Calculated properties

transition-state theory on ωB97M-V//r2SCAN+rVV10 run on amorphous HfO2 with 6.7 OH per nm², reaction Si2H6 → SiH2(SiH3)* + H*, 1.19 nm² cell, gas at 10 Pa (remark: r2SCAN+rVV10 missed its lab check on sticking probabilities; a lower path may exist; one patch of a glass that a learned potential made; other bonds change too; the product can fall back, so it assumes a further step that takes 1 s; the saddle may be that of another motion; with estimated vibrations) finished: log10(r_net / s⁻¹) per site at 150 °C, competing reactions neglected = -11.7, log10(r_net / s⁻¹) per site at 250 °C, competing reactions neglected = -12.1, log10(r_net / s⁻¹) per site at 350 °C, competing reactions neglected = -12.3, log10(r_net / s⁻¹) per site at 450 °C, competing reactions neglected = -12.5